Simulation summary

Calculations on a substitutional Ag impurity at the Hf site (Ag(Hf)) in ordered Hf0.5Zr0.5O2 (#7) (polar orthorhombic phase, Hf and Zr in alternate (001) planes, charge -1, atom: Ag with 6 O at 2.02 to 2.58 Å, part of the defect) with PBEsol ΔSCF on r²SCAN geometries (remark: such values missed their lab check, which had only other elements; less sure, as charge may have moved towards the hole) yield an Ag 3d XPS chemical shift vs. Ag on the Hf site (q = -3) of 2.92 eV.